We ran r2SCAN+rVV10//rev-vdW-DF2 on CH3CH(CH3)NCCH3 adsorbed on Al-terminated θ-CuAl2(001) (remark: the same calculation in rev-vdW-DF2 missed its lab check) and found that its formation energy E_f with respect to gaseous CH4, NH3 and H2 is 3.78 eV. When Cl on O's site in amorphous In-Ga-Zn oxide (In:Ga:Zn = 2:1:2) (mean over sites, Fermi level at the conduction band minimum, against ½Cl2 and ½O2) is calculated with HISS (remark: a learned potential made the glass; not checked against measurements; some of its traps are shallow in r2SCAN, and may ionise in a larger cell), the formation energy in charge state -1 is 3.51 eV.